Relaxed structures from a DFT study of Cr on Si's site at the 30° Shockley partial in Si (Fd-3m)

They can include metastable forms and reference structures, such as a clean host or a free molecule. Learned potentials proposed many of the starting structures, and made any amorphous part.

The defect in the perfect supercell (CrSi575, net moment 2 μB), relaxed in r2SCAN:
576
Lattice="20.0042 -18.8602 0 20.0042 18.8602 0 0 0 15.3993" pbc="T T T"
Si 20.004 -16.504 -0.001
Si 22.227 -15.716 -0.001
Si 17.781 -12.576 -0.001
Si 11.114 -10.217 0.001
Si 17.782 -10.218 -0.001
Si 13.336 -9.43 0
Si 13.336 -7.072 0
Si 20.004 -7.073 0
Si 8.89 -6.286 0.002
Si 15.558 -6.286 -0.001
Si 8.889 -3.928 0.002
Si 15.558 -3.928 0
Si 4.445 -3.141 0.002
Si 11.112 -3.143 0.001
Si 17.781 -3.143 0
Si 4.446 -0.784 0.001
Si 11.112 -0.785 0.001
Si 17.781 -0.785 0.004
Si 6.669 0.003 0
Si 13.335 0.001 0.002
Si 20.004 0 0
Si 6.669 2.361 -0.001
Si 13.335 2.359 0.004
Si 20.004 2.358 0.005
Si 8.892 3.149 0
Si 15.563 3.127 0.015
Si 22.227 3.143 0.001
Si 28.895 3.144 -0.001
Si 15.572 5.479 0.035
Si 22.228 5.5 0.006
Si 28.895 5.501 0.001
Si 11.115 6.299 -0.001
Si 17.786 6.285 0.01
Si 24.45 6.287 0.003
Si 31.118 6.286 -0.001
Si 17.782 8.644 0.019
Si 24.45 8.644 0.006
Si 13.348 9.412 0.004
Si 20.008 9.427 0.01
Si 26.673 9.43 0.003
Si 13.342 11.784 0.032
Si 20.03 11.783 0.036
Si 26.672 11.788 0.005
Si 15.581 12.569 0.005
Si 22.245 12.576 0.016
Si 22.226 14.933 0.005
Si 17.771 15.711 -0.001
Si 20.001 18.858 0
Si 18.893 -15.718 1.924
Si 18.895 -13.36 1.923
Si 25.564 -13.357 1.923
Si 14.447 -12.577 1.923
Si 21.118 -12.573 1.923
Si 14.447 -10.219 1.924
Si 21.121 -10.215 1.921
Si 27.792 -10.213 1.916
Si 10.002 -9.43 1.926
Si 16.67 -9.432 1.923
Si 23.345 -9.429 1.918
Si 10.001 -7.072 1.927
Si 16.669 -7.074 1.924
Si 23.367 -7.072 1.906
Si 30.009 -7.073 1.884
Si 12.224 -6.286 1.925
Si 18.891 -6.287 1.923
Si 25.605 -6.291 1.889
Si 5.555 -3.928 1.928
Si 12.223 -3.928 1.926
Si 18.892 -3.929 1.924
Si 25.575 -3.934 1.906
Si 32.231 -3.932 1.884
Si 27.801 -3.156 1.895
Si 34.454 -3.154 1.916
Si 7.778 -3.141 1.927
Si 14.446 -3.142 1.925
Si 21.115 -3.143 1.92
Si 1.109 -0.786 1.926
Si 7.779 -0.784 1.926
Si 14.446 -0.784 1.928
Si 21.115 -0.786 1.924
Si 27.793 -0.798 1.907
Si 34.452 -0.794 1.916
Si 3.333 0.001 1.926
Si 10.001 0.003 1.926
Si 16.67 -0.003 1.932
Si 23.338 0 1.92
Si 30.025 -0.041 1.889
Si 36.673 -0.004 1.923
Si 30.015 2.329 1.907
Si 3.334 2.359 1.924
Si 10.001 2.361 1.926
Si 16.672 2.354 1.942
Si 23.338 2.357 1.925
Si 36.674 2.354 1.922
Si 5.557 3.146 1.924
Si 12.223 3.149 1.928
Si 18.892 3.145 1.93
Si 25.561 3.143 1.921
Si 32.23 3.136 1.919
Si 12.222 5.508 1.928
Si 18.894 5.503 1.938
Si 25.561 5.501 1.926
Si 32.229 5.495 1.922
Si 7.783 6.29 1.923
Si 14.446 6.285 1.943
Si 21.117 6.286 1.934
Si 27.784 6.288 1.925
Si 14.458 8.645 1.947
Si 21.114 8.643 1.938
Si 27.783 8.645 1.928
Si 10.013 9.431 1.916
Si 16.675 9.427 1.944
Si 23.337 9.431 1.932
Si 16.674 11.778 1.948
Si 23.343 11.788 1.943
Si 18.895 12.576 1.944
Si 25.564 12.575 1.934
Si 18.886 14.932 1.928
Si 21.111 15.717 1.928
Si 32.224 -6.283 1.954
Si 20.004 -16.503 3.849
Si 22.227 -15.716 3.849
Si 15.56 -13.362 3.848
Si 22.229 -13.358 3.848
Si 17.783 -12.575 3.848
Si 24.452 -12.572 3.848
Si 11.114 -10.219 3.849
Si 17.784 -10.217 3.847
Si 24.456 -10.214 3.844
Si 13.336 -9.432 3.849
Si 20.007 -9.431 3.846
Si 26.681 -9.429 3.843
Si 13.335 -7.074 3.849
Si 20.014 -7.073 3.84
Si 26.686 -7.072 3.835
Si 15.557 -6.287 3.848
Si 22.241 -6.288 3.831
Si 28.912 -6.287 3.826
Si 15.558 -3.929 3.849
Si 22.232 -3.931 3.84
Si 28.899 -3.932 3.831
Si 31.124 -3.16 3.826
Si 17.781 -3.144 3.85
Si 24.457 -3.148 3.832
Si 24.454 -0.79 3.839
Si 31.122 -0.8 3.835
Si 20.003 0.001 3.849
Si 26.679 -0.006 3.833
Si 33.343 -0.009 3.844
Si 6.668 2.36 3.85
Si 26.676 2.352 3.841
Si 33.341 2.35 3.845
Si 28.901 3.129 3.832
Si 35.563 3.14 3.848
Si 28.898 5.491 3.842
Si 31.119 6.283 3.847
Si 8.891 -6.285 3.853
Si 8.89 -3.928 3.851
Si 35.558 -3.93 3.853
Si 4.441 -3.143 3.853
Si 11.113 -3.141 3.851
Si 4.443 -0.785 3.851
Si 11.113 -0.783 3.851
Si 17.781 -0.786 3.855
Si 37.783 -0.787 3.85
Si -0.002 -0.001 3.851
Si 6.667 0.002 3.851
Si 13.335 0.005 3.852
Si 13.334 2.364 3.855
Si 20.004 2.359 3.854
Si 8.89 3.147 3.851
Si 22.227 3.144 3.851
Si 15.555 3.152 3.862
Si 8.891 5.505 3.85
Si 15.553 5.513 3.876
Si 22.227 5.501 3.857
Si 11.113 6.292 3.854
Si 17.779 6.29 3.863
Si 24.45 6.287 3.852
Si 11.113 8.65 3.853
Si 17.778 8.647 3.874
Si 24.448 8.645 3.856
Si 13.335 9.435 3.873
Si 20.001 9.432 3.863
Si 26.671 9.432 3.852
Si 13.334 11.789 3.918
Si 19.992 11.789 3.877
Si 26.673 11.789 3.857
Si 15.554 12.573 3.873
Si 22.219 12.575 3.863
Si 22.221 14.932 3.855
Si 17.777 15.715 3.855
Si 18.892 -15.718 5.774
Si 18.894 -13.36 5.773
Si 25.562 -13.357 5.774
Si 14.448 -12.575 5.773
Si 21.117 -12.574 5.773
Si 14.448 -10.217 5.773
Si 21.119 -10.216 5.771
Si 27.788 -10.212 5.773
Si 10.003 -9.431 5.774
Si 16.671 -9.431 5.772
Si 23.342 -9.43 5.769
Si 10.004 -7.073 5.776
Si 16.673 -7.073 5.77
Si 23.339 -7.073 5.762
Si 30.012 -7.068 5.769
Si 12.226 -6.286 5.775
Si 18.897 -6.288 5.765
Si 25.561 -6.287 5.756
Si 5.554 -3.928 5.777
Si 12.224 -3.928 5.775
Si 18.895 -3.931 5.771
Si 25.56 -3.929 5.761
Si 32.226 -3.936 5.769
Si 7.778 -3.142 5.776
Si 14.447 -3.141 5.774
Si 21.117 -3.144 5.765
Si 27.782 -3.142 5.755
Si 34.448 -3.149 5.782
Si 1.108 -0.786 5.777
Si 7.778 -0.784 5.776
Si 14.447 -0.783 5.776
Si 21.117 -0.786 5.77
Si 27.784 -0.786 5.761
Si 34.45 -0.791 5.774
Si 3.332 0 5.776
Si 10.001 0.003 5.776
Si 16.668 0.005 5.779
Si 23.34 -0.002 5.765
Si 30.006 -0.001 5.757
Si 36.672 -0.003 5.776
Si 3.334 2.358 5.775
Si 10.001 2.362 5.777
Si 16.667 2.365 5.786
Si 23.34 2.356 5.772
Si 30.007 2.356 5.763
Si 36.674 2.355 5.774
Si 5.556 3.145 5.775
Si 18.891 3.146 5.78
Si 25.563 3.141 5.767
Si 32.23 3.139 5.77
Si 12.223 3.151 5.78
Si 12.222 5.51 5.784
Si 18.891 5.503 5.786
Si 25.563 5.499 5.773
Si 32.23 5.497 5.772
Si 7.781 6.29 5.776
Si 14.439 6.308 5.802
Si 21.114 6.288 5.781
Si 27.786 6.283 5.767
Si 21.113 8.646 5.787
Si 27.784 8.642 5.773
Si 14.433 8.672 5.821
Si 10.006 9.435 5.781
Si 16.661 9.437 5.796
Si 23.336 9.431 5.781
Si 16.639 11.792 5.821
Si 23.331 11.789 5.787
Si 18.87 12.574 5.803
Si 25.556 12.574 5.781
Si 18.884 14.931 5.784
Si 21.108 15.716 5.78
Si 32.234 -6.29 5.898
Si 20.003 -16.504 7.7
Si 22.226 -15.717 7.7
Si 15.559 -13.361 7.698
Si 22.228 -13.359 7.699
Si 17.782 -12.575 7.698
Si 24.45 -12.572 7.699
Si 11.115 -10.216 7.698
Si 17.782 -10.217 7.697
Si 24.452 -10.215 7.696
Si 13.337 -9.43 7.698
Si 20.005 -9.431 7.696
Si 26.675 -9.427 7.698
Si 13.339 -7.072 7.698
Si 20.001 -7.074 7.692
Si 26.662 -7.07 7.686
Si 8.891 -6.286 7.7
Si 15.562 -6.287 7.696
Si 22.221 -6.286 7.686
Si 28.879 -6.278 7.675
Si 8.89 -3.928 7.7
Si 15.56 -3.929 7.698
Si 22.225 -3.929 7.691
Si 28.885 -3.922 7.682
Si 35.549 -3.932 7.717
Si 4.443 -3.143 7.702
Si 11.113 -3.142 7.7
Si 17.783 -3.144 7.696
Si 24.446 -3.142 7.686
Si 31.104 -3.131 7.675
Si 4.444 -0.785 7.701
Si 11.113 -0.783 7.7
Si 17.783 -0.786 7.699
Si 24.448 -0.785 7.691
Si 31.112 -0.778 7.686
Si 37.781 -0.789 7.703
Si 6.667 0.002 7.701
Si 13.336 0.003 7.701
Si 20.006 0 7.697
Si 26.67 0.002 7.686
Si 33.338 -0.004 7.698
Si 6.668 2.36 7.7
Si 13.336 2.362 7.703
Si 20.005 2.358 7.702
Si 26.672 2.359 7.692
Si 33.34 2.354 7.697
Si 8.89 3.148 7.702
Si 22.228 3.142 7.698
Si 28.893 3.148 7.687
Si 35.562 3.141 7.699
Si 15.555 3.156 7.711
Si 8.891 5.507 7.703
Si 15.552 5.518 7.725
Si 22.228 5.5 7.703
Si 28.895 5.504 7.694
Si 11.112 6.299 7.708
Si 17.778 6.292 7.711
Si 24.451 6.286 7.699
Si 31.119 6.286 7.696
Si 17.775 8.649 7.717
Si 24.45 8.643 7.703
Si 11.112 8.659 7.717
Si 19.998 9.432 7.711
Si 26.673 9.428 7.7
Si 19.986 11.788 7.725
Si 26.673 11.786 7.701
Si 22.215 12.573 7.712
Si 22.223 14.931 7.704
Si 17.77 15.714 7.709
Si 20 18.858 7.702
Si 13.326 9.465 7.768
Si 15.523 12.571 7.768
Si 13.286 11.823 7.944
Si 18.89 -15.719 9.624
Si 18.892 -13.361 9.623
Si 25.563 -13.357 9.624
Si 14.448 -12.573 9.623
Si 21.114 -12.575 9.623
Si 14.448 -10.216 9.623
Si 21.114 -10.217 9.621
Si 27.789 -10.208 9.626
Si 10.003 -9.431 9.624
Si 16.671 -9.43 9.623
Si 23.336 -9.43 9.619
Si 30.007 -9.404 9.637
Si 10.003 -7.073 9.625
Si 16.671 -7.072 9.623
Si 23.325 -7.072 9.611
Si 29.959 -7.043 9.616
Si 12.226 -6.287 9.624
Si 18.894 -6.287 9.621
Si 25.54 -6.283 9.604
Si 5.556 -3.929 9.626
Si 12.225 -3.929 9.624
Si 18.893 -3.929 9.622
Si 25.553 -3.926 9.611
Si 32.185 -3.895 9.616
Si 34.428 -3.153 9.637
Si 7.779 -3.142 9.625
Si 14.448 -3.143 9.624
Si 21.115 -3.143 9.619
Si 27.773 -3.136 9.607
Si 1.109 -0.788 9.626
Si 7.779 -0.784 9.625
Si 14.448 -0.785 9.625
Si 21.116 -0.786 9.622
Si 27.778 -0.78 9.611
Si 34.446 -0.794 9.626
Si 3.332 0 9.626
Si 10.002 0.003 9.625
Si 16.671 -0.001 9.625
Si 23.338 0 9.619
Si 29.996 0.018 9.604
Si 36.668 -0.004 9.627
Si 3.334 2.358 9.625
Si 10.003 2.362 9.626
Si 16.672 2.356 9.627
Si 23.339 2.357 9.623
Si 30.001 2.369 9.612
Si 36.672 2.354 9.624
Si 5.557 3.146 9.625
Si 12.226 3.149 9.627
Si 18.894 3.144 9.628
Si 25.561 3.144 9.62
Si 32.228 3.145 9.62
Si 12.228 5.507 9.629
Si 18.894 5.502 9.631
Si 25.562 5.501 9.624
Si 32.23 5.502 9.622
Si 7.781 6.294 9.627
Si 21.117 6.286 9.629
Si 27.785 6.286 9.622
Si 21.115 8.643 9.632
Si 27.784 8.643 9.625
Si 16.66 9.437 9.639
Si 23.338 9.43 9.629
Si 23.34 11.787 9.628
Si 25.562 12.573 9.626
Si 18.889 14.927 9.63
Si 21.111 15.715 9.628
Si 14.441 6.314 9.653
Si 14.432 8.681 9.697
Si 16.631 11.79 9.698
Si 18.865 12.571 9.653
Si 32.132 -6.218 9.965
Si 20.001 -16.508 11.549
Si 22.224 -15.72 11.549
Si 15.56 -13.359 11.548
Si 22.225 -13.362 11.548
Si 17.782 -12.573 11.548
Si 24.447 -12.574 11.548
Si 11.114 -10.216 11.549
Si 17.782 -10.216 11.548
Si 24.445 -10.217 11.545
Si 13.337 -9.43 11.549
Si 20.005 -9.43 11.547
Si 26.664 -9.427 11.544
Si 13.336 -7.073 11.549
Si 20.004 -7.072 11.547
Si 26.624 -7.071 11.536
Si 15.559 -6.287 11.548
Si 22.227 -6.286 11.545
Si 28.826 -6.284 11.519
Si 15.559 -3.929 11.549
Si 22.225 -3.928 11.544
Si 28.885 -3.923 11.527
Si 11.113 -3.143 11.549
Si 17.782 -3.144 11.548
Si 24.447 -3.142 11.54
Si 31.092 -3.08 11.519
Si 4.446 -0.784 11.55
Si 11.113 -0.785 11.55
Si 24.449 -0.785 11.544
Si 37.778 -0.8 11.549
Si 31.1 -0.742 11.536
Si 6.669 0.004 11.55
Si 20.005 0 11.548
Si 26.671 0.002 11.541
Si 33.335 0.006 11.544
Si 6.671 2.363 11.549
Si 26.671 2.359 11.545
Si 33.34 2.361 11.546
Si 22.228 3.143 11.549
Si 28.895 3.143 11.546
Si 35.562 3.145 11.548
Si 8.895 3.153 11.549
Si 8.901 5.513 11.549
Si 28.895 5.5 11.549
Si 11.125 6.311 11.545
Si 31.118 6.286 11.548
Si 17.763 15.698 11.546
Si 19.997 18.853 11.55
Si 8.892 -6.287 11.55
Si 35.546 -3.971 11.554
Si 8.89 -3.929 11.55
Si 4.446 -3.142 11.551
Si 17.782 -0.786 11.55
Si 13.336 0 11.55
Si 13.336 2.358 11.551
Si 20.005 2.357 11.552
Si 15.561 3.136 11.554
Si 15.567 5.492 11.552
Si 22.229 5.5 11.553
Si 17.786 6.286 11.56
Si 24.451 6.286 11.551
Si 17.781 8.645 11.55
Si 24.45 8.644 11.553
Si 11.147 8.675 11.554
Si 20.006 9.427 11.56
Si 26.673 9.43 11.551
Si 13.353 9.524 11.629
Si 20.016 11.784 11.552
Si 26.673 11.787 11.552
Si 15.476 12.526 11.63
Si 22.235 12.575 11.555
Si 22.227 14.932 11.551
Si 32.351 -6.373 12.562
Si 30.129 -7.054 13.316
Si 32.252 -4.052 13.316
Cr 14.235 11.152 13.276
Si 30.007 -9.405 13.445
Si 34.429 -3.153 13.445
Si 18.89 -15.72 13.473
Si 18.892 -13.362 13.473
Si 25.565 -13.356 13.471
Si 14.448 -12.574 13.473
Si 21.115 -12.574 13.473
Si 14.448 -10.216 13.474
Si 21.116 -10.217 13.472
Si 27.79 -10.208 13.464
Si 10.002 -9.43 13.475
Si 16.671 -9.43 13.473
Si 23.338 -9.43 13.471
Si 10.002 -7.073 13.476
Si 16.671 -7.072 13.474
Si 23.333 -7.072 13.474
Si 12.224 -6.286 13.475
Si 18.893 -6.286 13.473
Si 25.553 -6.286 13.471
Si 5.556 -3.928 13.477
Si 12.224 -3.929 13.475
Si 18.893 -3.929 13.473
Si 25.559 -3.928 13.464
Si 7.779 -3.142 13.475
Si 14.447 -3.143 13.474
Si 21.115 -3.143 13.471
Si 27.782 -3.142 13.455
Si 1.111 -0.785 13.474
Si 7.779 -0.784 13.475
Si 14.447 -0.785 13.476
Si 21.115 -0.785 13.473
Si 27.782 -0.785 13.465
Si 34.446 -0.795 13.464
Si 3.334 0.001 13.475
Si 10.002 0.001 13.475
Si 16.671 -0.002 13.476
Si 23.338 0 13.47
Si 30.002 0.007 13.471
Si 36.669 -0.007 13.469
Si 3.335 2.359 13.473
Si 10.001 2.359 13.474
Si 16.672 2.355 13.481
Si 23.338 2.357 13.475
Si 30.004 2.362 13.475
Si 36.673 2.352 13.471
Si 5.558 3.147 13.473
Si 12.225 3.143 13.476
Si 18.894 3.142 13.479
Si 25.561 3.143 13.472
Si 32.228 3.143 13.472
Si 12.217 5.502 13.474
Si 18.896 5.499 13.483
Si 25.561 5.501 13.476
Si 32.229 5.5 13.473
Si 14.463 6.214 13.501
Si 7.784 6.295 13.469
Si 21.119 6.285 13.48
Si 27.784 6.286 13.475
Si 14.462 8.552 13.48
Si 21.119 8.642 13.483
Si 27.784 8.644 13.476
Si 16.678 9.425 13.485
Si 23.341 9.43 13.48
Si 16.762 11.805 13.481
Si 23.342 11.787 13.482
Si 18.968 12.583 13.502
Si 25.563 12.574 13.478
Si 18.89 14.938 13.475
Si 21.117 15.718 13.476
Si 28.994 -6.294 15.295
Si 31.157 -3.235 15.295
Si 15.558 -13.364 15.397
Si 22.23 -13.358 15.397
Si 24.454 -12.57 15.396
Si 24.457 -10.212 15.393
Si 20.004 -9.431 15.397
Si 26.683 -9.427 15.387
Si 26.739 -7.071 15.353
Si 22.226 -6.287 15.397
Si 22.228 -3.929 15.395
Si 28.915 -3.943 15.362
Si 35.547 -3.931 15.375
Si 24.451 -3.144 15.39
Si 24.45 -0.786 15.395
Si 31.139 -0.85 15.354
Si 37.781 -0.79 15.396
Si 26.673 -0.002 15.391
Si 33.341 -0.012 15.388
Si 33.339 2.348 15.394
Si 26.673 2.356 15.396
Si 35.561 3.137 15.396
Si 8.893 5.508 15.396
Si 11.11 8.661 15.374
